First-principles data

hexagonal As₅BaNi₉ [P6₃/mmc, No. 194], dilute Y solute by DFT-r2SCAN (remark: it replaces Ba; with a chemical potential of -3.53 eV for the replaced atom) => heat of solution from its element -2.43 eV
monoclinic lanthanum orthoantimonate (LaSbO₄) [P2₁/c, No. 14], (100) surface, terminated by O over La by DFT-r2SCAN => tensile surface stress averaged over directions 0.0 N/m